Simulation summary

Crystal & Symmetry & Case & measured & Method & Remark & Result \\
\hline
Au3In & Pmmn & Sn substituting for In, 25% Sn & - & revPBE & - & density of states within about 0.4 eV of the Fermi level 0.336 states/eV per atom \\
Ga$_4$PAs$_3$ & R3m & (0001) biaxial strain ε = -0.5% (a {111} plane of the underlying cubic structure) & - & DFT-PBE & - & lattice constant a 4.001 Å; lattice constant c 39.46 Å \\
Ni$_2$Ge$_3$(10$\bar{1}$0) surface & P$\bar{3}$m1 & slab thickness = 7.0 Å & - & DFT-PBE & - & density of states within about 0.2 eV of the Fermi level 0.569 states/eV per atom \\
BAs & P-6m2 & sheet, 2 layers & bulk BAs (F-43m): smallest direct gap 4.12 eV (298 K, ellipsometry) & HSE06@PBE & - & calculated smallest direct gap 1.135 eV \\
Fe$_6$PtPd & P4/mmm & Ru$_{Fe}$ defect (next to 8 Fe and 4 Pt), x_Ru = 8.33% & - & DFT-PBEsol & - & lattice constant a 3.700 Å; lattice constant c 7.264 Å; mean distance from the doped site to its 12 nearest neighbours 2.604 Å; change in volume per atom 0.442 % \\
SnGeSb$_4$Te$_8$ & - & Pb$_{Sb}$ defect (site 3 of 4) in a sheet, x_Pb = 25% & - & SCAN & doubtful & work function 4.87 eV \\
GaN (gallium nitride) & - & (110) thin film, ≈8-Å-thick layer & - & HSE06@PBE & - & calculated smallest direct gap 2.645 eV \\
Be$_3$ZnS$_2$Se$_2$(11$\bar{2}$0) surface & R3m & slab thickness = 5.4 Å & - & DFT-PBEsol & - & electron affinity 4.27 eV \\